Computed values

DFT-r2SCAN run on non-crystalline In–Ga–Zn oxide with [In]:[Ga]:[Zn] = 4:1:1, In atom (bonded to 4 O and 1 H; to 5 O without the defect; 1.99 Å from the defect) at an O vacancy with one H 2.5 Å away (charge -1; as H on metal; the missing O was bonded to 4 In; the metals nearest to the vacant site are In at 1.9 Å, In at 2.0 Å, In at 2.0 Å, In at 2.4 Å and In at 3.7 Å) (remark: such values missed their lab check, which had only other elements; a learned potential made the glass; the structure isn't a minimum in HSE06; it may ionize in a larger cell; metals trap two of the electrons, and in HSE06 such forms are almost never as stable as charge +1; includes a lasting rearrangement of the glass) finished: indium-115 quadrupolar coupling C_Q = 281 MHz, EFG tensor asymmetry = 0.65